According to DFT (r2SCAN), Ni7PtSi4 (I-42m) has a volume of 12.6 Å³/atom.

At the DFT (PBEsol) level, Lu3Sc3Se4S4 (P-1) shows a volume of 21.6 Å³/atom.

According to rev-vdW-DF2, CaTlSBr (R3m) has a volume of 29.2 Å³/atom.

According to DFT (PBEsol), Fe4Ni5 (I4/mmm) has a volume of 10.8 Å³/atom.

At the MACE-MPA-0 (machine-learned potential) level, Ti5NbZn6 (Immm) shows a volume of 15.7 Å³/atom.

According to DFT (PBEsol), ordered SrPbSTe0.25Se0.75 (R3m) has a volume of 28.4 Å³/atom.

According to SevenNet-0 (machine-learned potential), Hf4NiSn (P4/mcc) has a volume of 20.5 Å³/atom.

At the DFT (r2SCAN) level, WGe2 (tungsten digermanide) (Pnma) shows a volume of 15.7 Å³/atom.